Calculated properties

Hf2S (dihafnium sulfide) [P63/mmc], (11-20) biaxial strain, ε_∥ = +1%, ε_⊥ = 0 | AM05 | density of states N(E) averaged over approximately E_F ± 0.2 eV 0.470 states/eV per atom